Simulation summary

ordered Cs₀.₄Na₀.₆I (space group C2/m) was studied in r2SCAN+rVV10, where its formation energy equals -1.57 eV per atom.